First-principles data

Task: estimate the r2SCAN+rVV10//rev-vdW-DF2 result for the reaction Ir(CH2CHCHCH2)Cp(g) + 1/2 CH3CH(CH3)OH(g) → Ir(s) + CpH(g) + CH2CHCHCH2(g) + 1/2 CH3C(CH3)O(g) (remark: this method missed its lab check, putting depositions too far uphill).
Answer: ΔE$_{rxn}$ (electronic) -0.11 eV, reaction Gibbs energy at 200 °C with all gaseous species at partial pressures of 1 bar -1.14 eV, reaction Gibbs energy at 300 °C with all gaseous species at partial pressures of 1 bar -1.33 eV and reaction Gibbs energy at 400 °C with all gaseous species at partial pressures of 1 bar -1.52 eV

Task: estimate the optB88-vdW//rev-vdW-DF2 result for the reaction Ni(Me-amd)2(g) → Ni(s) + 1/2 C2H4(g) + 4 HCN(g) + 3 CH4(g) (Me-amd: N,N'-dimethylacetamidinate) (remark: this method missed its lab check, putting depositions too far uphill).
Answer: ΔE$_{rxn}$ (electronic) 3.34 eV, reaction Gibbs energy at 200 °C with all gaseous species at partial pressures of 1 bar -1.83 eV, reaction Gibbs energy at 300 °C with all gaseous species at partial pressures of 1 bar -2.78 eV and reaction Gibbs energy at 400 °C with all gaseous species at partial pressures of 1 bar -3.72 eV

Q: What does optB88-vdW//rev-vdW-DF2 give for the reaction MoO2(acac)2(g) + 6 SiH4(g) → Mo(s) + 2 CH2CCHCCH(g) + 6 SiO(g) + 15 H2(g) (acac: acetylacetonate) (remark: this method missed its lab check, putting depositions too far uphill)?
A: The ΔE$_{rxn}$ (electronic) is 16.20 eV, the reaction Gibbs energy at 200 °C with all gaseous species at partial pressures of 1 bar is 4.18 eV, the reaction Gibbs energy at 300 °C with all gaseous species at partial pressures of 1 bar is 2.00 eV and the reaction Gibbs energy at 400 °C with all gaseous species at partial pressures of 1 bar is -0.20 eV.

Q: What does r2SCAN+rVV10//rev-vdW-DF2 give for the reaction Co(tmeda)Cl2(g) + 3 Al(C2H5)3(g) → CoAl(s) + 2 AlCl(g) + 11 C2H4(g) + 2 HCN(g) + 15/2 H2(g) (tmeda: tetramethylethylenediamine) (remark: this method missed its lab check, putting depositions too far uphill)?
A: The ΔE$_{rxn}$ (electronic) is 16.76 eV, the reaction Gibbs energy at 200 °C with all gaseous species at partial pressures of 1 bar is 2.30 eV, the reaction Gibbs energy at 300 °C with all gaseous species at partial pressures of 1 bar is -0.22 eV and the reaction Gibbs energy at 400 °C with all gaseous species at partial pressures of 1 bar is -2.73 eV.

Task: estimate the rev-vdW-DF2 result for the reaction 2 Co(CO)3(NO)(g) + SiHCl3(g) + 3 H2(g) → Co2Si(s) + 6 CO(g) + N2(g) + 3 HCl(g) + 2 H2O(g) (remark: this method missed its lab check, putting depositions too far uphill).
Answer: ΔE$_{rxn}$ (electronic) 1.86 eV, reaction Gibbs energy at 200 °C with all gaseous species at partial pressures of 1 bar -2.24 eV, reaction Gibbs energy at 300 °C with all gaseous species at partial pressures of 1 bar -3.08 eV and reaction Gibbs energy at 400 °C with all gaseous species at partial pressures of 1 bar -3.91 eV

Task: estimate the rev-vdW-DF2 result for the reaction 3 HfCpCl3(g) + 11/2 (CH3)2NNH2(g) → Hf3N4(s) + 3 CpH(g) + 11/2 CH3NCH2(g) + 3/2 H2(g) + 1/2 N2(g) + 9 HCl(g) + 1/2 NH3(g) (remark: this method missed its lab check, putting depositions too far uphill).
Answer: ΔE$_{rxn}$ (electronic) 7.34 eV, reaction Gibbs energy at 200 °C with all gaseous species at partial pressures of 1 bar -2.14 eV, reaction Gibbs energy at 300 °C with all gaseous species at partial pressures of 1 bar -3.71 eV and reaction Gibbs energy at 400 °C with all gaseous species at partial pressures of 1 bar -5.29 eV

Q: What does RPBE//rev-vdW-DF2 give for the reaction W(CH3)6(g) + 3 CH3CH(CH3)OH(g) → W(s) + 3 CH3C(CH3)O(g) + 6 CH4(g) (remark: this method missed its lab check, putting depositions too far uphill)?
A: The ΔE$_{rxn}$ (electronic) is -6.04 eV, the reaction Gibbs energy at 200 °C with all gaseous species at partial pressures of 1 bar is -9.71 eV, the reaction Gibbs energy at 300 °C with all gaseous species at partial pressures of 1 bar is -10.40 eV and the reaction Gibbs energy at 400 °C with all gaseous species at partial pressures of 1 bar is -11.09 eV.

Q: What does RPBE//rev-vdW-DF2 give for the reaction Co(tmeda)Cl2(g) + 2/3 Al(CH3)3(g) → Co(s) + 2/3 AlCl3(g) + CH3N(CH3)CHCHN(CH3)CH3(g) + 2 CH4(g) (tmeda: tetramethylethylenediamine) (remark: this method missed its lab check, putting depositions too far uphill)?
A: The ΔE$_{rxn}$ (electronic) is -1.95 eV, the reaction Gibbs energy at 200 °C with all gaseous species at partial pressures of 1 bar is -3.24 eV, the reaction Gibbs energy at 300 °C with all gaseous species at partial pressures of 1 bar is -3.48 eV and the reaction Gibbs energy at 400 °C with all gaseous species at partial pressures of 1 bar is -3.71 eV.

Task: estimate the RPBE//rev-vdW-DF2 result for the reaction 13/5 Ti5Si3(s) + SiHCl3(g) → 11/5 Ti5Si4(s) + 3/2 TiCl2(s) + 1/2 TiH2(s) (remark: not checked against measurements).
Answer: ΔE$_{rxn}$ (electronic) -1.54 eV, reaction Gibbs energy at 200 °C with all gaseous species at partial pressures of 1 bar -0.33 eV, reaction Gibbs energy at 300 °C with all gaseous species at partial pressures of 1 bar -0.09 eV and reaction Gibbs energy at 400 °C with all gaseous species at partial pressures of 1 bar 0.15 eV

Task: estimate the optB88-vdW//rev-vdW-DF2 result for the reaction Cu(hfac)(vtms)(g) + 4 O2(g) + 5/3 NH3(g) → Cu(s) + vtms(g) + 5 CO2(g) + 5/6 N2(g) + 6 HF(g) (hfac: hexafluoroacetylacetonate, vtms: vinyltrimethylsilane, SiC5H12) (remark: this method missed its lab check, putting depositions too far uphill).
Answer: ΔE$_{rxn}$ (electronic) -17.90 eV, reaction Gibbs energy at 200 °C with all gaseous species at partial pressures of 1 bar -22.42 eV, reaction Gibbs energy at 300 °C with all gaseous species at partial pressures of 1 bar -23.31 eV and reaction Gibbs energy at 400 °C with all gaseous species at partial pressures of 1 bar -24.20 eV

Task: estimate the optB88-vdW//rev-vdW-DF2 result for the reaction PtF6(g) + 3 SiH(CH3)3(g) → Pt(s) + 3 SiF(CH3)3(g) + 3 HF(g) (remark: this method missed its lab check, putting depositions too far uphill).
Answer: ΔE$_{rxn}$ (electronic) -12.60 eV, reaction Gibbs energy at 200 °C with all gaseous species at partial pressures of 1 bar -13.72 eV, reaction Gibbs energy at 300 °C with all gaseous species at partial pressures of 1 bar -13.98 eV and reaction Gibbs energy at 400 °C with all gaseous species at partial pressures of 1 bar -14.25 eV

Task: estimate the rev-vdW-DF2 result for the reaction TaBr5(g) + H2(g) + NH3(g) → TaN(s) + 5 HBr(g) (remark: this method missed its lab check, putting depositions too far uphill).
Answer: ΔE$_{rxn}$ (electronic) 2.13 eV, reaction Gibbs energy at 200 °C with all gaseous species at partial pressures of 1 bar 0.58 eV, reaction Gibbs energy at 300 °C with all gaseous species at partial pressures of 1 bar 0.33 eV and reaction Gibbs energy at 400 °C with all gaseous species at partial pressures of 1 bar 0.08 eV

Q: What does rev-vdW-DF2 give for the reaction Ti(N(CH3)2)4(g) + 2/3 Si3H8(g) → TiSi2(s) + 2 HN(CH3)2(g) + 2 CH3NCH2(g) + 8/3 H2(g) (remark: this method missed its lab check, putting depositions too far uphill)?
A: The ΔE$_{rxn}$ (electronic) is 2.00 eV, the reaction Gibbs energy at 200 °C with all gaseous species at partial pressures of 1 bar is -1.23 eV, the reaction Gibbs energy at 300 °C with all gaseous species at partial pressures of 1 bar is -1.85 eV and the reaction Gibbs energy at 400 °C with all gaseous species at partial pressures of 1 bar is -2.47 eV.

Task: estimate the r2SCAN+rVV10//rev-vdW-DF2 result for the reaction Ti(N(CH3)2)4(g) + SiH3CH3(g) → TiSi(s) + 4 CH3NCH2(g) + 3 H2(g) + CH4(g) (remark: this method missed its lab check, putting depositions too far uphill).
Answer: ΔE$_{rxn}$ (electronic) 5.19 eV, reaction Gibbs energy at 200 °C with all gaseous species at partial pressures of 1 bar 0.74 eV, reaction Gibbs energy at 300 °C with all gaseous species at partial pressures of 1 bar -0.05 eV and reaction Gibbs energy at 400 °C with all gaseous species at partial pressures of 1 bar -0.85 eV

Task: estimate the optB88-vdW//rev-vdW-DF2 result for the reaction 2 Pt(s) + SiH4(g) → Pt2Si(s) + 2 H2(g) (remark: not checked against measurements).
Answer: ΔE$_{rxn}$ (electronic) -2.11 eV, reaction Gibbs energy at 200 °C with all gaseous species at partial pressures of 1 bar -2.61 eV, reaction Gibbs energy at 300 °C with all gaseous species at partial pressures of 1 bar -2.70 eV and reaction Gibbs energy at 400 °C with all gaseous species at partial pressures of 1 bar -2.80 eV

Q: What does RPBE//rev-vdW-DF2 give for the reaction 3 Pt(s) + AlH3(N(CH3)3)(g) → Pt3Al(s) + 1/2 N2(g) + 3 CH4(g) (remark: this method missed its lab check, putting depositions too far uphill)?
A: The ΔE$_{rxn}$ (electronic) is -5.33 eV, the reaction Gibbs energy at 200 °C with all gaseous species at partial pressures of 1 bar is -6.94 eV, the reaction Gibbs energy at 300 °C with all gaseous species at partial pressures of 1 bar is -7.27 eV and the reaction Gibbs energy at 400 °C with all gaseous species at partial pressures of 1 bar is -7.60 eV.